Calculated properties

Calculations on MgNiPdZn (space group I-4m2) with r²SCAN yield a Ni 3d PDOS at EF (states/eV/Ni atom) of 0.28, a Pd 4d PDOS at EF (states/eV/Pd atom) of 0.087 and a Zn 3d PDOS at EF (states/eV/Zn atom) of 0.007.
With r²SCAN, we obtain for MnP-type IrSi an Ir 5d PDOS at EF (states/eV/Ir atom) of 0.50 and a Si 3p PDOS at EF (states/eV/Si atom) of 0.12.
Calculations on CoFeVZn (space group F4̄3m, cubic) with r²SCAN yield a V 3d PDOS at EF (states/eV/V atom) of 0.33, a Fe 3d PDOS at EF (states/eV/Fe atom) of 0.62, a Co 3d PDOS at EF (states/eV/Co atom) of 0.39 and a Zn 3d PDOS at EF (states/eV/Zn atom) of 0.017.
With r²SCAN, we obtain for ClF₅Na (space group Cmcm, orthorhombic) a Cl 3p PDOS at EF (states/eV/Cl atom) of 0.23 and a F 2p PDOS at EF (states/eV/F atom) of 0.066.
Calculations on La₂NiP₂ (space group P6₃/mmc, hexagonal) with r²SCAN yield a La 5d PDOS at EF (states/eV/La atom) of 0.33, a La 4f PDOS at EF (states/eV/La atom) of 0.027, a Ni 3d PDOS at EF (states/eV/Ni atom) of 0.33 and a P 3p PDOS at EF (states/eV/P atom) of 0.099.
With r²SCAN, we obtain for AlFeRuV (space group F4̄3m, cubic) a V 3d PDOS at EF (states/eV/V atom) of 0.12, a Fe 3d PDOS at EF (states/eV/Fe atom) of 0.074, a Ru 4d PDOS at EF (states/eV/Ru atom) of 0.036 and an Al 3p PDOS at EF (states/eV/Al atom) of 0.006.
With r²SCAN, we obtain for La₅Pb₃Ru (space group P6₃/mcm, hexagonal) a La 5d PDOS at EF (states/eV/La atom) of 0.68, a La 4f PDOS at EF (states/eV/La atom) of 0.10, a Ru 4d PDOS at EF (states/eV/Ru atom) of 0.66, a Pb 6s PDOS at EF (states/eV/Pb atom) of 0.009 and a Pb 6p PDOS at EF (states/eV/Pb atom) of 0.71.
With r²SCAN, we obtain for Cu₄NbPd (space group F4̄3m, cubic) a Nb 4d PDOS at EF (states/eV/Nb atom) of 1.69, a Pd 4d PDOS at EF (states/eV/Pd atom) of 0.35 and a Cu 3d PDOS at EF (states/eV/Cu atom) of 0.18.
Calculations on Gd2Ni7 (space group R-3m) with r²SCAN yield a Gd 5d PDOS at EF (states/eV/Gd atom) of 0.37, a Gd 4f PDOS at EF (states/eV/Gd atom) of 0.018 and a Ni 3d PDOS at EF (states/eV/Ni atom) of 0.73.
Calculations on SrMg2GeSi (space group I4mm) with r²SCAN yield a Sr 4d PDOS at EF (states/eV/Sr atom) of 0.25, a Ge 4s PDOS at EF (states/eV/Ge atom) of 0.040, a Ge 4p PDOS at EF (states/eV/Ge atom) of 0.27 and a Si 3p PDOS at EF (states/eV/Si atom) of 0.26.
Calculations on Mg2Ga (space group P-62m) with r²SCAN yield a Ga 4s PDOS at EF (states/eV/Ga atom) of 0.061 and a Ga 4p PDOS at EF (states/eV/Ga atom) of 0.53.
Calculations on InN₂SnTi₄ (space group P6̄m2, hexagonal) with r²SCAN yield a Ti 3d PDOS at EF (states/eV/Ti atom) of 1.00, an In 5s PDOS at EF (states/eV/In atom) of 0.014, an In 5p PDOS at EF (states/eV/In atom) of 0.15, a Sn 5s PDOS at EF (states/eV/Sn atom) of 0.023, a Sn 5p PDOS at EF (states/eV/Sn atom) of 0.17 and a N 2p PDOS at EF (states/eV/N atom) of 0.051.
Calculations on Gd3IrGa2AlGe2 (space group Amm2) with r²SCAN yield a Ge 4s PDOS at EF (states/eV/Ge atom) of 0.009 and a Ge 4p PDOS at EF (states/eV/Ge atom) of 0.077.
Calculations on Ba₂IrO₄ (space group I4₁/acd, tetragonal) with r²SCAN yield a Ba 5d PDOS at EF (states/eV/Ba atom) of 0.047, an Ir 5d PDOS at EF (states/eV/Ir atom) of 1.27 and an O 2p PDOS at EF (states/eV/O atom) of 0.22.
Calculations on Pb₃Se₄Sn (space group P4/mmm, tetragonal) with r²SCAN+rVV10 yield a Pb 6s PDOS at EF (states/eV/Pb atom) of 0.00, a Pb 6p PDOS at EF (states/eV/Pb atom) of 0.004, a Sn 5s PDOS at EF (states/eV/Sn atom) of 0.002, a Sn 5p PDOS at EF (states/eV/Sn atom) of 0.004 and a Se 4p PDOS at EF (states/eV/Se atom) of 0.001.
Calculations on IrSnZr₆ (space group Pm3̄, cubic) with r²SCAN yield a Zr 4d PDOS at EF (states/eV/Zr atom) of 1.35, an Ir 5d PDOS at EF (states/eV/Ir atom) of 0.44, a Sn 5s PDOS at EF (states/eV/Sn atom) of 0.046 and a Sn 5p PDOS at EF (states/eV/Sn atom) of 0.18.
Calculations on CaHfIr₂Zr (space group I4̄m2, tetragonal) with r²SCAN yield a Ca 3d PDOS at EF (states/eV/Ca atom) of 0.37, a Hf 5d PDOS at EF (states/eV/Hf atom) of 0.91, a Zr 4d PDOS at EF (states/eV/Zr atom) of 1.00 and an Ir 5d PDOS at EF (states/eV/Ir atom) of 0.21.
With r²SCAN, we obtain for AlC₂Hf₄P (space group P6̄m2, hexagonal) a Hf 5d PDOS at EF (states/eV/Hf atom) of 0.56, an Al 3p PDOS at EF (states/eV/Al atom) of 0.17, a C 2p PDOS at EF (states/eV/C atom) of 0.068 and a P 3p PDOS at EF (states/eV/P atom) of 0.23.
With r²SCAN+rVV10, we obtain for Ba₂GaTe₅Zr (space group Cmc2₁, orthorhombic) a Ba 5d PDOS at EF (states/eV/Ba atom) of 0.082, a Ga 4s PDOS at EF (states/eV/Ga atom) of 0.30, a Ga 4p PDOS at EF (states/eV/Ga atom) of 0.12, a Zr 4d PDOS at EF (states/eV/Zr atom) of 1.56, a Te 5s PDOS at EF (states/eV/Te atom) of 0.010 and a Te 5p PDOS at EF (states/eV/Te atom) of 0.11.
Calculations on BIr₆Zr₂ (space group Fm3̄m, cubic) with r²SCAN yield a Zr 4d PDOS at EF (states/eV/Zr atom) of 0.088, an Ir 5d PDOS at EF (states/eV/Ir atom) of 0.46 and a B 2p PDOS at EF (states/eV/B atom) of 0.066.
With r²SCAN, we obtain for Fe₂Hf₃Mn₇ (space group R3̄m, rhombohedral) a Hf 5d PDOS at EF (states/eV/Hf atom) of 0.71, a Mn 3d PDOS at EF (states/eV/Mn atom) of 0.55 and a Fe 3d PDOS at EF (states/eV/Fe atom) of 0.60.
Calculations on CaZn₃ (space group Cmcm, orthorhombic) with r²SCAN yield a Ca 3d PDOS at EF (states/eV/Ca atom) of 0.63 and a Zn 3d PDOS at EF (states/eV/Zn atom) of 0.006.
With r²SCAN, we obtain for MoRh2Pt (space group Amm2) a Mo 4d PDOS at EF (states/eV/Mo atom) of 0.86, a Rh 4d PDOS at EF (states/eV/Rh atom) of 0.95 and a Pt 5d PDOS at EF (states/eV/Pt atom) of 0.58.
With r²SCAN+U, we obtain for Ag₂Cl₉PuRb₃ (space group C2/m, monoclinic) an Ag 4d PDOS at EF (states/eV/Ag atom) of 0.64, a Pu 6d PDOS at EF (states/eV/Pu atom) of 0.027, a Pu 5f PDOS at EF (states/eV/Pu atom) of 2.69 and a Cl 3p PDOS at EF (states/eV/Cl atom) of 0.20.
Calculations on Bi₃O₇Sc (space group C222₁, orthorhombic) with r²SCAN yield a Bi 6s PDOS at EF (states/eV/Bi atom) of 0.056, a Bi 6p PDOS at EF (states/eV/Bi atom) of 0.014, a Sc 3d PDOS at EF (states/eV/Sc atom) of 0.031 and an O 2p PDOS at EF (states/eV/O atom) of 0.065.
Calculations on LuRu2Si2 (space group I4/mmm) with r²SCAN yield a Lu 5d PDOS at EF (states/eV/Lu atom) of 0.55, a Lu 4f PDOS at EF (states/eV/Lu atom) of 0.002, a Ru 4d PDOS at EF (states/eV/Ru atom) of 0.51 and a Si 3p PDOS at EF (states/eV/Si atom) of 0.17.
Calculations on AsLa₄P₂Te (space group P2/m, monoclinic) with r²SCAN+rVV10 yield a La 5d PDOS at EF (states/eV/La atom) of 0.40, a La 4f PDOS at EF (states/eV/La atom) of 0.054, an As 4s PDOS at EF (states/eV/As atom) of 0.001, an As 4p PDOS at EF (states/eV/As atom) of 0.077, a P 3p PDOS at EF (states/eV/P atom) of 0.056 and a Te 5s PDOS at EF (states/eV/Te atom) of 0.001.
With r²SCAN, we obtain for Mg₂MnPd₈ (space group C2/m, monoclinic) a Mn 3d PDOS at EF (states/eV/Mn atom) of 0.11 and a Pd 4d PDOS at EF (states/eV/Pd atom) of 0.48.
With r²SCAN, we obtain for C₄TaTi₃ (space group Pm3̄m, cubic) a Ti 3d PDOS at EF (states/eV/Ti atom) of 0.29, a Ta 5d PDOS at EF (states/eV/Ta atom) of 0.23 and a C 2p PDOS at EF (states/eV/C atom) of 0.13.
Calculations on LaSr₃Te₆Y₂ (space group C2/m, monoclinic) with r²SCAN+rVV10 yield a Sr 4d PDOS at EF (states/eV/Sr atom) of 0.36, a La 5d PDOS at EF (states/eV/La atom) of 1.18, a La 4f PDOS at EF (states/eV/La atom) of 0.18, an Y 4d PDOS at EF (states/eV/Y atom) of 1.13, a Te 5s PDOS at EF (states/eV/Te atom) of 0.004 and a Te 5p PDOS at EF (states/eV/Te atom) of 0.065.
With r²SCAN, we obtain for Ca₄MgZn₅ (space group P4/mmm, tetragonal) a Ca 3d PDOS at EF (states/eV/Ca atom) of 0.64 and a Zn 3d PDOS at EF (states/eV/Zn atom) of 0.006.
Calculations on C₃CrY₃ (space group Cmcm, orthorhombic) with r²SCAN yield an Y 4d PDOS at EF (states/eV/Y atom) of 0.48, a Cr 3d PDOS at EF (states/eV/Cr atom) of 0.42 and a C 2p PDOS at EF (states/eV/C atom) of 0.066.